When Al$_{6}$Ge$_{5}$ (R$\bar{3}$c) is calculated with Meep, on r²SCAN with the gap of HSE06, the extinction ratio of the wire-grid polariser at a wavelength of 193 nm is 10.5 dB and the transmission of the wire grid at 193 nm is 30 %. We ran HSE06+D3 on Sr5Ti2N6 (C2/c) and found that its net magnetization is 0.00 μB/atom.